Computed values

Calculations on the etch step (*C)Si(OH)3 + H2O(g) + H2O(g) → *CH + H2O(g) + Si(OH)4(g) (H2O breaking the last Si-C back bond, with a second H2O as the proton's relay; once the site has reacted with 2 H2O) on SiC (4H polytype, (0001) surface, each top Si singly H-terminated) (0.98 nm² supercell) with r²SCAN+rVV10 (remark: this method missed its lab check on barriers; may include the relief of strain in an etched pit; on the hexagonally stacked one of this polytype's two terraces; other bonds change too) yield a reverse barrier from the adsorbed products of 4.86 eV.
Calculations on an As DB with one Al, one Ga and one In back bond near the Al2O3/As-terminated In0.5Ga0.5As(001) interface (1.0 Å into the In0.5Ga0.5As from interface 2, the lower As-terminated (001) face of In0.5Ga0.5As against Al2O3, total charge 0, reaction: As-H + HCl → As-Cl + H2) with r²SCAN+rVV10 (remark: one path at one site in one model; an end point may not be fully relaxed; more than one step, with one saddle converged; the path dips below its end; not checked against measurements) yield a reverse barrier of 0.78 eV.
With HSE06-D3(BJ)//r²SCAN+rVV10, we obtain for the reaction In-O-H* + InMe3 → In-O-InMe2* + CH4 (next cycle's ligand exchange; following O-H* + InMe3 → O-InMe2* + CH4 and then O-InMe2* + H2O → O-InMe(OH)* + CH4 and then O-InMe(OH)* + H2O → O-In(OH)2* + CH4; the grafted In is bonded to one O and one OH of the surface) on SiO2(101) (α-cristobalite, 4.9 single silanols/nm²) (1.63 nm² surface cell) (remark: r2SCAN+rVV10 missed its lab check on barriers; other bonds change too; the reference surface relaxed to a lower form; the starting fragment isn't quite the equation's) a reverse barrier from the adsorbed products of 1.96 eV.
With r²SCAN+rVV10, we obtain for the reaction SiH2Cl* → SiH2* + Cl* (decomposition of an adsorbed fragment; the group's Cl moves to a surface Si atom that is three or more bonds from its site, and its Si atom bonds to a surface Si atom that is two bonds from its site) at the two atoms of one dimer (Si-SiH2Cl and Si-Cl) on Si(001)-(2×1), otherwise clean, 1 subsurface Ge atom under the site (surface cell area 2.36 nm²) (remark: this method missed its lab check on barriers; a state with two lone dangling bonds may have a lower, spin-polarized form; the reference surface relaxed to a lower form) a reverse barrier of 1.20 eV.
Calculations on the etch step (*Ge)2(*GeH)Ge(OH) + HCl(g) → (*Ge)(*GeH)GeCl(OH) + *GeH (HCl breaking the Ge-Ge back bond) on Ge(100)-(2×1) surface with one OH and one H per dimer (all OH on the same side of the dimer row) (at the Ge whose 2.45 Å bond ruptures, initially bound to O at 1.80 Å and to Ge at 2.44, 2.45 and 2.52 Å, lateral cell area 1.28 nm²) with HSE06-D3(BJ)//r²SCAN+rVV10 (remark: r2SCAN+rVV10 missed its lab check on barriers; a higher saddle may lie on the way; a lower path may exist; the saddle covers only a later part of the step; the saddle covers only part of the step) yield a reverse barrier of 1.70 eV.
Calculations on the etch step (*N)2(*NH)SiCl + HF(g) → (*N)(*NH)SiClF + *NH (HF breaking the Si-N back bond (to *N)) on β-Si3N4(0001) with 6.0 NH2 and 6.0 NH per nm² (1.50 nm² cell) with r²SCAN+rVV10 (remark: this method missed its lab check on barriers; a higher saddle may lie on the way; the saddle covers only a later part of the step; the saddle covers only part of the step) yield a reverse barrier of 0.75 eV.
With r²SCAN+rVV10, we obtain for the etch step *InCl2 + HCl(g) → *InCl2-Cl + H (on 1 O) (HCl splitting its H-Cl bond; once the site has reacted with 2 HCl) on bare C-type (bixbyite) In2O3(111) (1.78 nm² supercell) (remark: not checked against measurements; other bonds change too; the product isn't quite the equation's; the reference surface relaxed to a lower form) a reverse barrier of 0.81 eV.
Calculations on the reaction OH* + MeSO3H → O3SMe* + H2O (surface group's replacement) on hydroxylated cubic bixbyite Y2O3(111) with 3.1 bridging OH groups per nm² (surface cell area 1.94 nm²) with ωB97M-V//r²SCAN+rVV10 (remark: not checked against measurements; a barrierless path may exist; a higher saddle may lie on the way; a lower path may exist; the product isn't quite the equation's; the saddle covers only a later part of the step; the saddle covers only part of the step; the saddle may be that of another motion) yield a reverse barrier from the adsorbed products of 0.82 eV.
With r²SCAN+rVV10, we obtain for the etch step O3(g) → O (on 1 S) + O2 (near the surface, with no covalent bond to it) (O3 breaking its O-O bond) on single WS2 layer (surface unit cell of 1.39 nm²) (remark: not checked against measurements; a spin crossing wasn't calculated; its electronic state is in doubt) a reverse barrier of 2.75 eV.
Calculations on a Si dangling bond (backed by three O) near the interface of SiO2 on Si(001) (3.1 Å into the amorphous SiO2 from interface 1, total charge 0, reaction: Si• + NH3 → Si-NH2 + H) with r²SCAN+rVV10 (remark: one path at one site in one model; the bonds that change differ from those named; the products have a lower arrangement; not checked against measurements) yield a reverse barrier of 0.21 eV.
With HISS, we obtain for a Ge dangling bond (backed by two Ge and one O) near the interface of HfO2 on Ge(001) (0.4 Å into the Ge from interface 2, the lower (001) face of Ge against HfO2, total charge 0, reaction: Ge• + H2O → Ge-OH + H) (remark: one path at one site in one model; the released atom ends up bonded, not free; may include a change elsewhere in the stack; the climb out of an intermediate well exceeds this barrier; more than one step, with one saddle converged; not checked against measurements) a reverse barrier of 0.41 eV.
Calculations on a regular Al-O bond near the interface of Al2SiO5 on GaN(0001) (1.1 Å into the amorphous Al2SiO5 from interface 2, the N face, (000-1), of GaN against Al2SiO5, total charge 0, reaction: Al-O + H2 → Al-H + H-O) with RPBE (remark: one path at one site in one model; the bonds that change differ from those named; the products have a lower arrangement; not checked against measurements) yield a reverse barrier of 0.70 eV and a reaction energy of 0.44 eV.